{"formula": "Mg3Si2GeN6", "sg": "P31m", "xc": "PET-OMAD-S (machine-learned potential)", "shear modulus (Hill average) [GPa]": 83.73, "Young's modulus (Hill average) [GPa]": 211.6, "highest zone-centre vibration of the computed cell [cm⁻¹]": 1011, "energy of mixing from MgGeN2 and MgSiN2 in the P3m1 structure [meV/atom]": -6.207}
{"formula": "PdPt3Ge2Si2", "sg": "Pm", "xc": "MACE-MPA-0 (machine-learned potential)", "shear modulus (Hill average) [GPa]": 52.28, "Young's modulus (Hill average) [GPa]": 141.0, "highest zone-centre vibration of the computed cell [cm⁻¹]": 349.0, "energy of mixing from Pd2GeSi and Pt2GeSi in the Pmn21 structure [meV/atom]": -8.226, "Poisson's ratio (Hill average)": 0.349, "longitudinal speed of sound in a polycrystal [km/s]": 4.392}